{"compound": "Al2PAs", "space_group": "No. 160", "system": "neutral antisite P on the As sublattice, biaxially strained by +4.5% in the (0001) plane ({111} in cubic notation), cell of 28 atoms, elemental reference states", "method": "SevenNet-0 (machine-learned potential)", "defect formation energy [eV]": -0.18}
{"compound": "TaMoS4", "space_group": "No. 164", "system": "neutral antisite S on the Mo sublattice, 36-atom supercell, elemental reference states", "method": "PET-MAD-S 1.6 (machine-learned potential)", "remark": "doubtful: it includes the strain energy of another functional's geometry", "defect formation energy [eV]": 6.17}